{"formula": "Mg11Ni24VO36", "sg": "Cmmm", "xc": "r2SCANh", "remark": "the magnetic order is undecided", "largest atomic magnetic moment [μ_B]": 2.23, "μ_0M [T]": 0.05, "min(E_non-FM) − E_FM [meV per magnetic atom]": -80}
{"formula": "hexagonal Mn3Co2As5", "sg": "#194", "xc": "r²SCAN", "largest atomic magnetic moment [μ_B]": 3.77, "μ_0M [T]": 0.91, "magnitude of the spin polarisation P at the Fermi energy [%]": 60, "min(E_non-FM) − E_FM [meV per magnetic atom]": 25}